Calculated properties

Zn2BeSTe2 in P63mc, (10-10) surface, slab thickness = 6.9 Å by PBEsol => surface energy 0.29 J/m²
NiMn5 in P-62m, (10-10) surface, slab thickness = 11.1 Å by MACE-MPA-0 (machine-learned potential) => surface energy 2.39 J/m²